HSE12s run on Au₃InBi₂ in I4/mmm finished: theoretical band gap = 0.0 eV
DD-r²SCANH+SOC run on RbKLiTiOF₅ in Imm2 finished: theoretical band gap = 9.1 eV
HSE06 hybrid DFT run on ScSbS₂ in C2/c finished: theoretical band gap = 0.0 eV
r2SCAN meta-GGA run on ScMo5 in C2/m, at 12 GPa finished: theoretical band gap = 0.0 eV